DFT results

CHNH* → CH* + NH* on the Si-terminated (10-11) surface of hexagonal MoSi2 was studied in harmonic transition-state theory on optB88-vdW//rev-vdW-DF2 (remark: the same calculation in rev-vdW-DF2 missed its lab check on barriers; the barrier may be too low, as DFT didn't follow the whole path), where its log10 kf(200 °C) in s⁻¹ equals 2.7, its log10 kf(300 °C) in s⁻¹ equals 4.6, its log10 kf(400 °C) in s⁻¹ equals 5.9 and its log10 of the reverse rate constant in s⁻¹ at 300 °C, per site at unit coverages equals 0.9.
H loss from SiH2I2* to give SiHI2* and H* on the Si-terminated (210) facet of TiSi (axis convention b < c < a) was studied in harmonic transition-state theory on optB88-vdW//rev-vdW-DF2 (remark: the same calculation in rev-vdW-DF2 missed its lab check on barriers; it probably has a faster way to split), where its log10 kf(200 °C) in s⁻¹ equals 10.3, its log10 kf(300 °C) in s⁻¹ equals 10.8, its log10 kf(400 °C) in s⁻¹ equals 11.1 and its log10 of the reaction probability per incident gas molecule at 300 °C equals 0.0.
Within harmonic transition-state theory on r²SCAN+rVV10//rev-vdW-DF2, the Si(CH3)(OH)* fragmentation step giving SiCH3* + OH* on an Mo(110) slab (remark: the same calculation in rev-vdW-DF2 missed its lab check on barriers) is found to have a log10 kf(200 °C) in s⁻¹ of 10.4, a log10 kf(300 °C) in s⁻¹ of 10.9, a log10 kf(400 °C) in s⁻¹ of 11.2 and a log10 of the reverse rate constant in s⁻¹ at 300 °C, per site at unit coverages of 3.4.
Sc(C2H5)Cl2(a) → ScCl2(a) + C2H5(a), Al3Sc(111), Al/Sc termination was studied in harmonic transition-state theory on rev-vdW-DF2 (remark: this method missed its lab check on barriers; a stray imaginary mode, so a lower structure may lie near), where its log10 kf(200 °C) in s⁻¹ equals 7.4, its log10 kf(300 °C) in s⁻¹ equals 8.4, its log10 kf(400 °C) in s⁻¹ equals 9.1 and its log10 of the reverse rate constant in s⁻¹ at 300 °C, per site at unit coverages equals 9.7.
the reaction Ru(C2H4)Cp(CO)2* → RuCp(CO)2* + C2H4* on Ru(10-15) was studied in harmonic transition-state theory on optB88-vdW//rev-vdW-DF2 (remark: the same calculation in rev-vdW-DF2 missed its lab check on barriers; the saddle is mainly another motion than the bond's breaking), where its log10 kf(200 °C) in s⁻¹ equals 12.5, its log10 kf(300 °C) in s⁻¹ equals 12.6, its log10 kf(400 °C) in s⁻¹ equals 12.7 and its log10 of the reverse rate constant in s⁻¹ at 300 °C, per site at unit coverages equals 3.0.
Al(CH3CH(CH2)CH3)3* + Ti(CH3)Cl3* → Al(CH3CH(CH2)CH3)3Cl* + Ti(CH3)Cl2* on the Al-terminated γ-TiAl(110) surface was studied in harmonic transition-state theory on r²SCAN+rVV10//rev-vdW-DF2 (remark: the same calculation in rev-vdW-DF2 missed its lab check on barriers; the saddle is only one stage's, and another may be higher; DFT didn't follow the whole path; the slab's lower magnetic state isn't used), where its log10 k_fwd (s⁻¹ per site, unit coverages) at 200 °C equals 7.0, its log10 k_fwd (s⁻¹ per site, unit coverages) at 300 °C equals 8.3 and its log10 k_fwd (s⁻¹ per site, unit coverages) at 400 °C equals 9.3.
Within harmonic transition-state theory on r²SCAN+rVV10//rev-vdW-DF2, the reaction NH3* + I* → NH2* + HI* on Al-terminated θ-CuAl2(001) (remark: the same calculation in rev-vdW-DF2 missed its lab check on barriers; the barrier may be too low, as DFT didn't follow the whole path; a lower minimum lies just before the saddle) is found to have a log10 k_fwd (s⁻¹ per site, unit coverages) at 200 °C of -6.3, a log10 k_fwd (s⁻¹ per site, unit coverages) at 300 °C of -2.6 and a log10 k_fwd (s⁻¹ per site, unit coverages) at 400 °C of -0.1.
Within harmonic transition-state theory on rev-vdW-DF2, the reaction SiHF* → SiH* + F* on Co/Si-terminated CoSi(100) (remark: this method missed its lab check on barriers) is found to have a log10 kf(200 °C) in s⁻¹ of 6.7, a log10 kf(300 °C) in s⁻¹ of 7.8, a log10 kf(400 °C) in s⁻¹ of 8.6 and a log10 of the reverse rate constant in s⁻¹ at 300 °C, per site at unit coverages of 9.7.
dissociation of adsorbed CH3C(CH2)(CH3)N into CH3C(CH2)CH3* and N* on Si-terminated Mo3Si(110) was studied in harmonic transition-state theory on r²SCAN+rVV10//rev-vdW-DF2 (remark: the same calculation in rev-vdW-DF2 missed its lab check on barriers), where its log10 kf(200 °C) in s⁻¹ equals 2.0, its log10 kf(300 °C) in s⁻¹ equals 4.2, its log10 kf(400 °C) in s⁻¹ equals 5.7 and its log10 of the reverse rate constant in s⁻¹ at 300 °C, per site at unit coverages equals 11.3.
Within harmonic transition-state theory on r²SCAN+rVV10//rev-vdW-DF2, Rh–ring bond cleavage in Rh(cyclo[CCHCHCHCH])(CH2CHCHCH2)* on Rh(111) to give adsorbed Rh(CH2CHCHCH2) and adsorbed cyclo[CCHCHCHCH] (remark: the same calculation in rev-vdW-DF2 missed its lab check on barriers; the slab's lower magnetic state isn't used) is found to have a log10 kf(200 °C) in s⁻¹ of 2.8, a log10 kf(300 °C) in s⁻¹ of 4.5, a log10 kf(400 °C) in s⁻¹ of 5.7 and a log10 of the reverse rate constant in s⁻¹ at 300 °C, per site at unit coverages of 12.5.
Within harmonic transition-state theory on optB88-vdW//rev-vdW-DF2, the surface reaction MoO2Br2(ads) → MoOBr2(ads) + O(ads) on the Mo/N-terminated (001) plane of β-Mo2N (remark: the same calculation in rev-vdW-DF2 missed its lab check on barriers; it probably has a faster way to split; further bonds break past the saddle) is found to have a log10 kf(200 °C) in s⁻¹ of -3.3, a log10 kf(300 °C) in s⁻¹ of -0.3, a log10 kf(400 °C) in s⁻¹ of 1.7, a log10 of the reverse rate constant in s⁻¹ at 300 °C, per site at unit coverages of 10.1 and a log10 of the reaction probability per incident gas molecule at 300 °C of 0.0.
the elementary step SiHN(C(CH3)(NCH(CH3)2))(CH(CH3)2)* → SiN(C(CH3)(NCH(CH3)2))(CH(CH3)2)* + H* over Cu(111) was studied in harmonic transition-state theory on rev-vdW-DF2 (remark: this method missed its lab check on barriers), where its log10 kf(200 °C) in s⁻¹ equals 10.6, its log10 kf(300 °C) in s⁻¹ equals 11.0, its log10 kf(400 °C) in s⁻¹ equals 11.4 and its log10 of the reverse rate constant in s⁻¹ at 300 °C, per site at unit coverages equals 9.4.
Within harmonic transition-state theory on rev-vdW-DF2, dissociation of adsorbed CH3 into CH2* and H* on Al-terminated Al3Ta(110) (remark: this method missed its lab check on barriers) is found to have a log10 kf(200 °C) in s⁻¹ of -2.6, a log10 kf(300 °C) in s⁻¹ of 0.0, a log10 kf(400 °C) in s⁻¹ of 1.8 and a log10 of the reverse rate constant in s⁻¹ at 300 °C, per site at unit coverages of 5.4.
dissociation of adsorbed Al(CH3)2Cl2 into Al(CH3)2Cl* and Cl* on Al-terminated RuAl(100) was studied in harmonic transition-state theory on r²SCAN+rVV10//rev-vdW-DF2 (remark: the same calculation in rev-vdW-DF2 missed its lab check on barriers), where its log10 kf(200 °C) in s⁻¹ equals 11.7, its log10 kf(300 °C) in s⁻¹ equals 12.0, its log10 kf(400 °C) in s⁻¹ equals 12.2 and its log10 of the reverse rate constant in s⁻¹ at 300 °C, per site at unit coverages equals 10.5.
the reaction Al(CH3CH(CH2)CH3)(CH2CHCH2)* → Al(CH3CH(CH2)CH3)* + CH2CHCH2* on Al/Ir-terminated IrAl(110) was studied in harmonic transition-state theory on rev-vdW-DF2 (remark: this method missed its lab check on barriers), where its log10 kf(200 °C) in s⁻¹ equals 9.8, its log10 kf(300 °C) in s⁻¹ equals 10.3, its log10 kf(400 °C) in s⁻¹ equals 10.7 and its log10 of the reverse rate constant in s⁻¹ at 300 °C, per site at unit coverages equals 5.6.
Within harmonic transition-state theory on optB88-vdW//rev-vdW-DF2, the decomposition of SiF3CH3* into CH3* + SiF3* on the Si-terminated (021) facet of TiSi2 in the C49 structure (cell axes a < c < b) (remark: the same calculation in rev-vdW-DF2 missed its lab check on barriers) is found to have a log10 kf(200 °C) in s⁻¹ of -8.2, a log10 kf(300 °C) in s⁻¹ of -4.8, a log10 kf(400 °C) in s⁻¹ of -2.4, a log10 of the reverse rate constant in s⁻¹ at 300 °C, per site at unit coverages of -8.3 and a log10 of the reaction probability per incident gas molecule at 300 °C of -17.4.
COH(a) → OH(a) + C(a) on the iridium (211) surface was studied in harmonic transition-state theory on RPBE//rev-vdW-DF2, where its log10 kf(200 °C) in s⁻¹ equals -3.6, its log10 kf(300 °C) in s⁻¹ equals -0.7, its log10 kf(400 °C) in s⁻¹ equals 1.3 and its log10 of the reverse rate constant in s⁻¹ at 300 °C, per site at unit coverages equals 0.2.
the loss of one H atom from adsorbed CH3N(CH)CH3 to the Al/Ni-terminated NiAl(110) surface, leaving CH3N(C)CH3* and H* was studied in harmonic transition-state theory on r²SCAN+rVV10//rev-vdW-DF2 (remark: the same calculation in rev-vdW-DF2 missed its lab check on barriers), where its log10 kf(200 °C) in s⁻¹ equals 7.9, its log10 kf(300 °C) in s⁻¹ equals 9.1, its log10 kf(400 °C) in s⁻¹ equals 10.0 and its log10 of the reverse rate constant in s⁻¹ at 300 °C, per site at unit coverages equals 5.0.
the CH2CO* fragmentation step giving CH2* + CO* on an Ni(111) slab was studied in harmonic transition-state theory on rev-vdW-DF2 (remark: this method missed its lab check on barriers), where its log10 kf(200 °C) in s⁻¹ equals 10.5, its log10 kf(300 °C) in s⁻¹ equals 11.0, its log10 kf(400 °C) in s⁻¹ equals 11.4, its log10 of the reverse rate constant in s⁻¹ at 300 °C, per site at unit coverages equals 2.2 and its log10 of the reaction probability per incident gas molecule at 300 °C equals 0.0.
Within harmonic transition-state theory on rev-vdW-DF2, the reaction Ru(acac)* → Ru(CH3C(O)CC(CH3)O)* + H* on Ru/Si-terminated CsCl-type RuSi(110) (acac: acetylacetonate) (remark: this method missed its lab check on barriers; the barrier may be too low, as DFT didn't follow the whole path) is found to have a log10 kf(200 °C) in s⁻¹ of 3.3, a log10 kf(300 °C) in s⁻¹ of 4.8, a log10 kf(400 °C) in s⁻¹ of 5.9 and a log10 of the reverse rate constant in s⁻¹ at 300 °C, per site at unit coverages of 5.2.
the reaction CH3N(CH3)CHCHN(CH3)CH3* + O* → CH3N(CH3)CHCN(CH3)CH3* + OH* on Co(0001) was studied in harmonic transition-state theory on optB88-vdW//rev-vdW-DF2 (remark: the same calculation in rev-vdW-DF2 missed its lab check on barriers), where its log10 k_fwd (s⁻¹ per site, unit coverages) at 200 °C equals 4.0, its log10 k_fwd (s⁻¹ per site, unit coverages) at 300 °C equals 5.6, its log10 k_fwd (s⁻¹ per site, unit coverages) at 400 °C equals 6.7 and its log10 of the reverse rate constant in s⁻¹ at 300 °C, per site at unit coverages equals 5.0.
Within harmonic transition-state theory on optB88-vdW//rev-vdW-DF2, the reaction SiH3Cl(a) → SiH2Cl(a) + H(a) on RhSi(011) in the MnP structure with Si termination (axes b < a < c) (remark: the same calculation in rev-vdW-DF2 missed its lab check on barriers) is found to have a log10 kf(200 °C) in s⁻¹ of 11.2, a log10 kf(300 °C) in s⁻¹ of 11.5, a log10 kf(400 °C) in s⁻¹ of 11.6, a log10 of the reverse rate constant in s⁻¹ at 300 °C, per site at unit coverages of 3.0 and a log10 of the reaction probability per incident gas molecule at 300 °C of -0.2.
*CH2C + *O → *CHC + *OH on Pt(111) was studied in harmonic transition-state theory on RPBE//rev-vdW-DF2, where its log10 k_fwd (s⁻¹ per site, unit coverages) at 200 °C equals -1.0, its log10 k_fwd (s⁻¹ per site, unit coverages) at 300 °C equals 1.5, its log10 k_fwd (s⁻¹ per site, unit coverages) at 400 °C equals 3.3 and its log10 of the reverse rate constant in s⁻¹ at 300 °C, per site at unit coverages equals 8.6.
dissociation of adsorbed C2H5 into C2H4* and H* on Si-terminated CoSi2(111) was studied in harmonic transition-state theory on rev-vdW-DF2 (remark: this method missed its lab check on barriers; the barrier may be too low, as DFT didn't follow the whole path), where its log10 kf(200 °C) in s⁻¹ equals -0.2, its log10 kf(300 °C) in s⁻¹ equals 1.9, its log10 kf(400 °C) in s⁻¹ equals 3.4 and its log10 of the reverse rate constant in s⁻¹ at 300 °C, per site at unit coverages equals 6.3.
dissociation of adsorbed SiF2I into SiF2* and I* on Si-terminated TaSi2(10-12) was studied in harmonic transition-state theory on r²SCAN+rVV10//rev-vdW-DF2 (remark: the same calculation in rev-vdW-DF2 missed its lab check on barriers), where its log10 kf(200 °C) in s⁻¹ equals 11.2, its log10 kf(300 °C) in s⁻¹ equals 11.5 and its log10 kf(400 °C) in s⁻¹ equals 11.7.
the loss of one H atom from adsorbed CH3N(CH3)CH2CH2NCH3 to the Ni/Si-terminated NiSi(111) surface, leaving CH3N(CH3)CH2CHNCH3* and H* was studied in harmonic transition-state theory on optB88-vdW//rev-vdW-DF2 (remark: the same calculation in rev-vdW-DF2 missed its lab check on barriers), where its log10 kf(200 °C) in s⁻¹ equals 0.6, its log10 kf(300 °C) in s⁻¹ equals 2.8, its log10 kf(400 °C) in s⁻¹ equals 4.3 and its log10 of the reverse rate constant in s⁻¹ at 300 °C, per site at unit coverages equals -1.5.